1. Hf5Si3 (P-31m), La substituting for Hf (15-fold site), 1 in 30: DFT-LDA (remark: doubtful: it includes the strain energy of another functional's geometry) substitution energy 1.50 eV
2. FeZn2 (I41/amd), (001) surface, 21.8 Å film: BEEF-vdW density of states within about 0.2 eV of the Fermi level 0.594 states/eV per atom, spin polarisation near the Fermi level -46.95 %, largest spin moment on one atom 2.259 μB
3. Zr$_2$Ti$_2$Se$_7$Te (Pm, monoclinic): HSE06 hybrid DFT calculated band gap 0.00 eV
4. MnSr$_3$N$_3$ (P6$_3$/m, hexagonal), (0001) slab, t$_{film}$ = 13.0 Å: MACE-MPA-0 (machine-learned potential) surface energy 0.53 J/m²
5. Cu$_2$Ag$_7$ (P$\bar{1}$, triclinic): DFT (PBEsol) lattice constant a 4.846 Å, lattice constant b 4.881 Å, lattice constant c 6.214 Å, density 10.47 g/cm³, mean distance to the nearest neighbour 2.707 Å, shortest distance between two atoms 2.668 Å
6. lead orthogermanate (Pb$_2$GeO$_4$) (Fddd, orthorhombic): DFT (PBEsol) calculated band gap 1.97 eV
7. ZnCo$_2$Ge (P4/mmm, tetragonal), (110) slab, t$_{film}$ = 6.0 Å: r2SCAN+rVV10 work function 4.85 eV
8. AgP$_3$O$_8$ (C2/m, monoclinic), (110) slab, t$_{film}$ = 8.2 Å: r2SCAN meta-GGA ionization energy 6.51 eV
9. ScMn4Al8 (C2/m): optB86b-vdW density of states within about 0.4 eV of the Fermi level 0.665 states/eV per atom
10. Re$_3$MnSr$_4$Si$_4$ (I$\bar{4}$2m, tetragonal): HSE06 hybrid DFT (remark: not the ground state) magnetic moment 0.46 μB per atom
11. HfGa2-type Al$_2$Ti, (001) slab, t$_{film}$ = 12.1 Å: EAM (force field) surface energy 1.09 J/m²
12. Bi$_2$RuCaO$_8$ (P2/m, monoclinic): PBEsol+DMFT largest lasting moment of a d shell in the paramagnet 1.635 μB, largest instantaneous moment of a d shell 2.185 μB
13. Zn$_3$Cu$_2$Ni (P$\bar{3}$m1, trigonal), (10$\bar{1}$0) slab, t$_{film}$ = 3.5 Å: DFT (PBEsol) surface energy 1.61 J/m²
14. OsRb$_2$CsO$_4$ (I$\bar{4}$m2, tetragonal), iridium substitutional on osmium, sublattice concentration 1/4: BEEF-vdW density of states within about 0.4 eV of the Fermi level 0.379 states/eV per atom, spin polarisation near the Fermi level 70.85 %, net spin moment of the cell 5.001 μB, largest spin moment on one atom 1.214 μB
15. LiScAuAl (F-43m), (110) surface, 6.8 Å film: WC work function 3.13 eV
16. CdKRbCsF$_5$ (Imm2, orthorhombic): r2SCAN meta-GGA elastic Debye temperature 235.6 K